Simulation summary

ordered Si₀.₅Ge₀.₅ in P3m1, No. 156, point defect V_Ge[0] (next to 4 Ge), 24-atom cell, Ge-rich growth conditions
functional: PET-OMat-S (machine-learned potential)
E_f: 2.38 eV

chalcopyrite AgGaS2 in I-42d, (110) surface, 4.1 Å film
functional: DFT (PBE)
E_vac − E_CBM: 3.90 eV

ordered Hf₀.₅Ti₀.₅Si₂ in Amm2, No. 38
functional: DFT (PBE)
density of states N(E) averaged over approximately EF ± 0.2 eV: 0.230 states/eV per atom

Ge₂N₂O in Cmc2₁, No. 36, (010) slab, 11.7 Å slab
functional: PBE+D3(BJ)
E_vac − E_CBM: 4.99 eV

alpha-Ti in P6₃/mmc, No. 194, (0001) slab, 9.3 Å slab
functional: PW91
remark: doubtful: it includes the strain energy of another functional's geometry
surface formation energy: 1.94 J/m2
lab value: Ti (P63/mmc): mean surface energy = 1.7 J/m²

Ag₂TiWO₆ in R3, No. 146
functional: DFT (PBEsol)
formation energy per atom: -1.79 eV/atom

TiVO₄ in Cmmm, No. 65, (100) slab, 13.0 Å slab
functional: MACE-MPA-0 (machine-learned potential)
surface formation energy: 0.24 J/m2

antifluorite Rb₂S in Fm3̄m, No. 225, (111) slab, 4.5 Å slab
functional: DFT (PBE)
E_vac − E_CBM: 1.25 eV

rock-salt LiCl, (110) slab, 10.7 Å slab
functional: HSE06+D3(BJ)
IP: 7.69 eV

InAlS3 in R3c, (11-20) surface, 6.3 Å film
functional: DFT (PBEsol)
surface formation energy: 0.56 J/m2

RuCoSi2 in P21, (100) surface, 13.8 Å film
functional: DFT-LDA
net magnetic moment μ: 0.06 μB/atom

rock-salt ScN in Fm-3m, (110) surface, 12.7 Å film
functional: DFT-LDA
remark: doubtful: it includes the strain energy of another functional's geometry
surface formation energy: 3.07 J/m2